Calculated properties

When SiH2(NHtBu)2 adsorbed on bare Si0.5Ge0.5(100), with buckled dimers (p(2×2)) (undissociated, 0.41 molecules/nm²) is calculated with r2SCAN+rVV10 (remark: one random arrangement of the alloy; at best metastable, as a reacted form is lower in r2SCAN+rVV10), the shortest N(adsorbate)-Si(surface) bond length is 1.96 Å, the maximum change in Si–N bond length upon adsorption is 0.165 Å, the maximum change in C–N bond length upon adsorption is 0.080 Å and the maximum change in Si–H bond length upon adsorption is -0.018 Å.
When Ru/Si-terminated CsCl-type RuSi(110) precovered with 10.3 Si per nm², with NH3 adsorbed (slab area 0.97 × 10⁻¹⁴ cm² per cell) is calculated with rev-vdW-DF2, the shortest adsorbate-to-substrate N–Si bond distance is 2.01 Å and the longest nitrogen-hydrogen bond length in the adsorbate is 1.04 Å.